Computed values

- ZrTa4C5 (I4/mmm), neutral Zr vacancy, 50-atom cell: r2SCAN+SOC density of states N(E) averaged over approximately E_F ± 0.4 eV 0.271 states/eV per atom
- TiWCoRu5Al4 (Pmm2): PET-OMat-S (machine-learned potential) B_0 208 GPa
- Sr2SnO4 (P42/ncm): GGA-PBEsol E_form -2.5 eV per atom
- Fe3As (P63/mmc): HSE06 density of states N(E) averaged over approximately E_F ± 0.2 eV 0.235 states/eV per atom, spin polarization P close to the Fermi level -16.60 %, maximum local spin moment 2.881 Bohr magnetons
- tetragonal CaLaPd5P2 (P4/mmm), yttrium substituting for lanthanum, 1 in 4: r2SCAN-L (remark: doubtful: it includes the strain energy of another functional's geometry) energy of substitution 0.3 eV
- orthorhombic lanthanum yttrium oxide (Pnma): GGA-PBEsol electron effective mass 2.02 mₑ
- Cs2PtF4Cl2 (I4/mmm): r²SCAN V/N 23 Å³/atom
- ilmenite magnesium titanate, tungsten substituting for titanium, 1 in 8: r2SCAN+rVV10 (remark: doubtful: differences from other cells or methods may come from unequal k-meshes, smearings or other settings) maximum local spin moment 0.742 Bohr magnetons
- tetragonal Mg2AgGaSe4 (I-42m): GGA-PBEsol V/N 25 Å³/atom
- tetragonal LaPdSi (110) (I4_1md), 12.0 Å film: r2SCAN+D3(BJ)-ATM work function Φ 3.6 eV
- tetragonal V3W (P4/mmm), niobium substituting for tungsten, 1 in 8: MACE-MPA-0 (machine-learned potential) energy of substitution 0.4 eV
- hexagonal SrIrZn2 (10-10) (P6_3/mmc), 7.4 Å film: r2SCAN+D3(BJ) work function Φ 3.4 eV